| Compound | Space group | System | Theory | Remark | Result |
|---|---|---|---|---|---|
| reaction Mo(C6H6)2* → Mo(cyclo[CCHCHCHCHCH])(C6H6)* + H* on Mo/N-terminated β-Mo2N(001) | - | - | harmonic transition-state theory on rev-vdW-DF2 | this method missed its lab check on barriers; an adsorbate's ring lies on the surface, and has nearly left its metal | 300 °C reverse rate constant per site at unit coverages, log10(k/s⁻¹) -15.4 |
| thermal-mode ALD of Mo<sub>5</sub>Si<sub>3</sub>, step 1 MoCl<sub>4</sub>, step 2 SiH<sub>2</sub>I<sub>2</sub>, on the Si-terminated Mo<sub>5</sub>Si<sub>3</sub>(110) growth surface | - | doses: 10 Pa for 2 s then 100 Pa for 10 s, with 5 s purges | a mean-field microkinetic model on RPBE//rev-vdW-DF2 (worse than guessing on published processes) | this model missed its lab check; some by-products' volatility is assumed; no growth of Mo5Si3; that may be false, as this functional puts deposition too far uphill | net Mo atom uptake per ALD cycle at 100 °C 0.00 atoms/nm²; net Si atom uptake per ALD cycle at 100 °C 0.00 atoms/nm²; net Mo atom uptake per ALD cycle at 200 °C 0.00 atoms/nm²; net Si atom uptake per ALD cycle at 200 °C 0.00 atoms/nm² |
| 4H-SiC | - | gallium replacing silicon neighboring hydrogen in an interstitial position, 4H polytype, charge 0, on the Si site with 4 C at 1.89 to 1.90 Å, atom: C with 1 H at 1.10 Å and 3 Si at 1.87 to 1.89 Å, 1.1 Å from the defect | r2SCAN ΔSCF | such values missed their lab check; it made C-H's shift too negative | C 1s XPS chemical shift vs. the equivalent site in the defect-free crystal 0.56 eV; ΔE<sub>B</sub>(C 1s) relative to the perfect-crystal C site average 0.59 eV |
| bixbyite In<sub>2</sub>O<sub>3</sub> | - | silver replacing indium, charge +1, spin 1/2, on the In site with 6 O at a mean 2.18 Å, about Ci symmetry, nucleus: In with 6 O at 2.12 to 2.26 Å, 3.34 Å from the atom with the most spin, mean of 2 alike | HSE06 | the isotropic part lacks core polarization | Fermi contact hyperfine parameter a of ¹¹⁵In -14.2 MHz; ¹¹⁵In anisotropic HF coupling A<sub>aniso</sub> (A∥ = A<sub>iso</sub> + 2A_aniso) 0.07 MHz |
| In-Zn-O in the amorphous phase (In:Zn at. ratio 1:3) | - | O atom (bonded to 1 In and 3 Zn at 1.88 to 2.14 Å), defect-free, quenched sample 5 | r²SCAN | such values missed their lab check; a learned potential made the glass | ¹⁷O quadrupolar coupling constant C_Q -2.71 MHz; quadrupole asymmetry parameter η 0.89 |
| Al<sub>3</sub>Ni<sub>2</sub> | P-3m1 | gallium diffusion by exchange with a vacancy, on Al's site, paired with a vacancy of Al, rich limits set by the pure elements or spontaneous vacancies, ignoring other compounds | optB86b-vdW on r2SCAN geometries | the same calculation in r2SCAN missed its lab check; an upper bound; diffusion in real samples may be far faster | activation energy of diffusion with equilibrium vacancies, Ni-rich 2.50 eV; activation energy of diffusion with equilibrium vacancies, Al-rich 3.53 eV |
| reaction Ru(tmm)(CO)3* → Ru(CH2C(CH)CH2)(CO)3* + H* on Ru(10-15) precovered with 8.9 O per nm² | - | 1.69 nm² cell, tmm: trimethylenemethane | harmonic transition-state theory on optB88-vdW//rev-vdW-DF2 | the same calculation in rev-vdW-DF2 missed its lab check on clean surfaces' barriers; the layer rearranges into a higher form than its reference, and a lower one may exist; an adsorbed state may be short-lived; the layer has a lower arrangement that the search missed; the search may have missed a lower arrangement of the layer; the barrier may be too low, as DFT didn't follow the whole path; may be too fast, as any rise to the separated fragments isn't counted | log10 of the forward rate constant in s⁻¹ at 200 °C -0.3; log10 of the forward rate constant in s⁻¹ at 300 °C 2.1; log10 of the forward rate constant in s⁻¹ at 400 °C 3.7 |
| antipolar orthorhombic (Pbca) ZrO<sub>2</sub> co-doped with 9.38 cat.% Sc and 9.38 cat.% V | - | stress-free, one quasi-random Zr26Sc3V3O64 cell | r2SCAN+rVV10 | - | cell volume divided by the number of cation sites 32.89 Å³ |
| amorphous multicomponent oxide with In, Ga and Zn cations in a mole ratio of 1:4:1 | - | Ga atom (neighbours O at 1.86, 1.96, 2.01 and 2.03 Å; H at 1.57 Å; nearest metal Ga at 2.90 Å; 1.57 Å from the defect) at an O vacancy with one H 2.6 Å away (charge -1; as H on metal; the missing O was bonded to 1 In and 2 Ga; the metals nearest to the vacant site are Ga at 1.4 Å, In at 1.9 Å, Ga at 2.1 Å, Zn at 3.1 Å and Ga at 3.4 Å) | r²SCAN | not checked against measurements; a learned potential made the glass; metals trap two of the electrons, and in HSE06 such forms are almost never as stable as charge +1; without the cell's charged background, about 0.2 eV higher per unit of positive charge; with the core hole its sign may differ | Ga 1s binding energy shift in the initial-state approximation, relative to the Ga mean in the pristine film -0.50 eV; initial-state Ga 1s core-level binding energy shift relative to the same atom in the defect-free structure 0.02 eV |
| NH<sub>3</sub>* → NH<sub>2</sub>* + H* over Mo(110) carrying 1.1 PhMe/nm² | - | 1.75 nm² cell | harmonic transition-state theory on r2SCAN+rVV10//rev-vdW-DF2 | the same calculation in rev-vdW-DF2 missed its lab check on clean surfaces' barriers; any barrier to entering the layer is left out | log10 γ (reaction probability per gas-phase collision with the surface, no blocking by the layer, 300 °C) -0.1 |
| amorphous In-Ga-Zn oxide (In:Ga:Zn = 4:1:1) | - | O atom (bonded to 2 In, 1 Ga and 1 Zn; 2.82 Å from the defect) at interstitial H (charge -1; as a hydroxyl; nearest metals In at 2.6 Å, In at 2.7 Å, In at 2.8 Å, Zn at 3.2 Å and In at 3.2 Å) | r²SCAN | not checked against measurements; a learned potential made the glass; it may ionize in a larger cell; metals trap two of the electrons, and in HSE06 such forms are almost never as stable as charge +1; without the cell's charged background, about 0.2 eV higher per unit of positive charge; with the core hole its sign may differ | O 1s binding energy shift in the initial-state approximation, relative to the O mean in the pristine film 0.31 eV; initial-state O 1s core-level binding energy shift relative to the same atom in the defect-free structure 0.02 eV |
| near-interface Ge dangling-bond defect backed by one Ge and two Si at SiO<sub>2</sub> on relaxed Si<sub>0.25</sub>Ge<sub>0.75</sub>(001) | - | 0.9 Å into the Si0.25Ge0.75 from interface 1, total charge 0, reaction: Ge• + HF → Ge-F + H | RPBE | one path at one site in one model; an end point may not be fully relaxed; not checked against measurements | reaction energy referenced to isolated reactants, with the products fully separated 1.27 eV |
| Ti(C<sub>6</sub>H<sub>6</sub>)<sub>2</sub>(g) + 9 AlH(CH<sub>3</sub>)<sub>2</sub>(g) → Al<sub>3</sub>Ti(s) + 6 Al(CH<sub>3</sub>)<sub>3</sub>(g) + 2 C<sub>6</sub>H<sub>6</sub>(g) + 9/2 H<sub>2</sub>(g) | - | - | RPBE//rev-vdW-DF2 | this method missed its lab check, putting depositions too far uphill | ΔE<sub>elec</sub> of reaction -5.72 eV; reaction free energy at 200 °C with each gas at 1 bar -6.05 eV; reaction free energy at 300 °C with each gas at 1 bar -6.17 eV; reaction free energy at 400 °C with each gas at 1 bar -6.28 eV |
| beta-Si<sub>3</sub>N<sub>4</sub> | P6<sub>3</sub>/m | magnesium replacing silicon neighboring titanium replacing silicon, in its lowest form at each charge | HSE06 | the supercell may bias an open shell's anisotropy; not checked against measurements | variation in defect formation energy with Fermi level at the top of the valence band, charge state -1, isotropic volume change of -1.5% 403 meV; variation in defect formation energy with Fermi level at the top of the valence band, charge state -1, isotropic volume change of +1.5% -402 meV; formation energy at -2% (001) biaxial strain relative to the unstrained crystal, charge state -1, Fermi level at the valence band maximum 646 meV; formation energy at +2% (001) biaxial strain relative to the unstrained crystal, charge state -1, Fermi level at the valence band maximum -781 meV; strain-induced shift in formation energy for the lowest-energy defect orientation, uniaxial stress along [100], -1% strain, q = -1, E<sub>F</sub> = E<sub>VBM</sub> 75 meV; strain-induced shift in formation energy for the lowest-energy defect orientation, uniaxial stress along [100], +1% strain, q = -1, E<sub>F</sub> = E<sub>VBM</sub> -136 meV |
| orthorhombic ZrPbO<sub>3</sub> | - | cobalt in an interstitial position | r²SCAN | - | d<sub>min</sub>(Co–O), q = -3 1.94 Å |
| a 4-layer stack of MoSe2 in AbA BcB AbA BaB stacking | - | sites lettered from the bottom, anions in capitals | optB86b-vdW | not checked against measurements; sensitive to the choice of valence shells | binding energy per interface between layers 25.10 meV Å⁻² |
| P on Si's site with added H near the interface of Si4O5N2 on Si(001) | - | 3.5 Å into the Si from interface 1 | HSE06 | one site in one model; its depth differs with its charge | net spin moment, q = 0 0.00 μB |
| the aqueous equilibrium [Mg(C2H3O2)(H2O)5]⁺ ⇌ [Mg(C2H3O2)(OH)(H2O)4] + H⁺ | - | ligand, in any protonation state: acetate | r2SCAN-D4/SMD//B3LYP-D4 with no outer waters and a literature proton hydration energy | the same calculation in ωB97M-V/SMD missed its lab check; the method's mean absolute error on like measurements is 4.0 log units | pK_a at 25 °C 14.5 |
| ZnSe | - | lithium replacing zinc neighboring lithium replacing zinc, charge 0, Cs symmetry | PBEsol at r2SCAN's lattice | - | mean lithium–selenium neighbour distance (2 neighbours), defect's Li lying closer to its nearest Se, 64-site cell, single-k-point sampling 2.382 Å; mean distance from Li to 3 Se neighbours for the defect's Li with the longer distance to its nearest Se, 64-site cell, one k-point 2.447 Å |
| a-HfO<sub>2</sub> functionalized with OH at 6.7 groups/nm² | - | adsorbed product of the step O-H* + TaCl5 → O-TaCl4* + HCl, coverage 0.84 per nm² | r2SCAN on r2SCAN+rVV10 geometries | one small patch, and a learned potential made the glass; the product may have lower forms | ΔE<sub>vac</sub> relative to the adsorbate-free surface 1.21 eV |
| vacancy-compensated Mg-doped HfO<sub>2</sub> in the antipolar Pbca structure, 6.25% Mg on cation sites, 3.12% V_O on O sites | - | clamped to the polar phase's (111) plane at 0% biaxial strain, in its own lowest orientation, one quasi-random Hf30Mg2O62 cell | HSE06 on r2SCAN+rVV10 geometries | not checked against measurements | calculated VBM–CBM gap (counting any defect levels) 5.64 eV |
| Ge(100)-(2×1):H (one H on each dimer atom) with 0.8 H per nm² replaced by Cl | - | 1.28 nm² cell | r2SCAN+rVV10 | this method missed its lab check on level shifts | valence band maximum of the slab's upper half relative to vacuum -5.22 eV; conduction band edge of the slab's upper half on the absolute (vacuum) scale -3.83 eV |
| γ-InSe (R3m) with 3.12 at.% of the Se sublattice occupied by Br (5.3×10^20 cm^-3) | - | bulk layered crystal, periodic array of neutral dopants, site beside 3 In (in its layer's upper half, along z), at the undoped r2SCAN+rVV10 lattice, site symmetry 3m, no spin-orbit coupling | LAK on r2SCAN+rVV10 geometries | not checked against measurements; another form is close in energy, and other methods may prefer it | number of free electrons per dopant atom 1 |
| Ir(111)-(2×2)-O (θ = 1/4, fcc sites) | - | surface Ir atom (bonded to O and 9 Ir, and to Cr of the adsorbate; 1.2 Å below the adsorbate-free surface's top heavy atom; one of 2 alike) beside reacted Cr(CO)6 (split into C4CrO4 (on Ir), CO2 (with O from the slab, with no bond to the surface) and CO (on Ir)), coverage 0.98 per nm² | r2SCAN on r2SCAN+rVV10 geometries | other products may be lower | ground-state QTAIM charge of Ir 0.18 e; Bader charge of Ir with the core hole (hole charge included) 0.02 e |